First-principles data

Formula  Symmetry  Case  Functional  Result
alpha-GeTe  R3m  +3.6% shear strain between [11-20] and [1-100]  r2SCAN meta-GGA  nearest-neighbor distance averaged over all atoms 2.789 angstrom; min. Te–1NN distance 2.789 angstrom; distance from tellurium to the furthest atom in its first coordination sphere 3.342 angstrom
AgCu2I4  P-42m  biaxial ε∥ = +1.2%, (001) plane  GGA-PBEsol  volume 30.9 Å3/atom